| formula | space group | system | method | remark | result |
|---|---|---|---|---|---|
| hexagonal osmium (Os) | P6_3/mmc, no. 194 | tungsten on an osmium site at an I2-type (0001) stacking fault | r2SCAN | not checked against measurements; the reference site may not be converged | E_seg at the site nearest the fault plane, negative for binding -0.059 eV |
| NH3 on the Si-terminated IrSi(011) surface (axes b < a < c) | - | - | detailed balance with unit sticking on RPBE//rev-vdW-DF2 | the same calculation in rev-vdW-DF2 missed its lab check on binding energies | log10(kd/s⁻¹) for desorption at 200 °C 7.8; log10(kd/s⁻¹) for desorption at 300 °C 9.1; log10(kd/s⁻¹) for desorption at 400 °C 10.0 |
| gas-phase reaction SbBr3 + H2O → SbBr2(OH) + HBr | - | - | ωB97M-V//PBE0-D3(BJ) | not checked against measurements | enthalpy of reaction at 298 K 48.4 kJ/mol; ΔG_rxn at 298 K and 1 bar 46 kJ/mol; ΔG_rxn at 500 K and 1 bar 43 kJ/mol; ΔG_rxn at 700 K and 1 bar 39 kJ/mol |
| bare W(110) slab | - | reaction HfCp(NMe2)3 → C11H22HfN3* + H* (by C-H scission; HfCp(NMe2)3 = (cyclopentadienyl)tris(dimethylamido)hafnium) at a full inhibitor layer of CF3COOH (bound by CF3COOH → C2OF3* + O* + ½ H2; 3.4 per nm²), less one molecule per cell,, cell footprint 1.48 nm² | optB88-vdW//r²SCAN+rVV10 | not checked against measurements; a product has no bond to the surface, and might desorb | energy of the adsorbed products relative to the separated reactants -2.04 eV |